DFT results

Compound  Symmetry  Case  Method  Result
θ-Al2O3  -  V_Al-H_i, charge 0, spin 1, on the Al site with 4 O at a mean 1.77 Å, about C1 symmetry, nucleus: Al with 6 O at 1.81 to 1.97 Å, part of the defect, 3.53 Å from the atom with the most spin  DD-PBE0 on HSE06 geometries  quadrupole coupling eQVzz/h of ²⁷Al 5.69 MHz; net spin on the atom (in its Voronoi cell) -0.011 electrons
wurtzite AlN  P63mc  Mn on Al's site, charge 0, spin 2, about C3v symmetry, nucleus: Al with 4 N at 1.89 to 1.90 Å, 4.35 Å from the atom with the most spin, mean of 3 alike  HSE06  quadrupole coupling eQVzz/h of ²⁷Al 1.60 MHz; field-gradient asymmetry η 0.10; net spin on the atom (in its Voronoi cell) 0.000 electrons